## HfSe3 (space group P21/m, #11), uniaxial strain ε = +2% along [100]
rev-vdW-DF2 results
volume: 23.7 Å³ per atom

## Sn5Co2Sc4 (space group C2/m, #12), at the lattice parameters of Y4Co2Sn5
r2SCAN meta-GGA results
mean distance to the nearest neighbour: 2.719 Å
mean distance from the Sc site to its first shell of neighbours: 3.390 Å

## Al3Ga3P4Sb2 (space group P3m1, #156), at the lattice parameters of Ga3Al3P4As2
r2SCAN meta-GGA results
elastic constant C33: 194.6 GPa
elastic constant C44: 37.93 GPa
Poisson's ratio (Hill average): 0.309
longitudinal speed of sound in a polycrystal: 6.189 km/s
transverse speed of sound in a polycrystal: 3.253 km/s
elastic Debye temperature: 391.4 K

## ordered GaP0.6As0.4 (space group C2, #5)
GGA-PBEsol results
volume: 21.1 Å³ per atom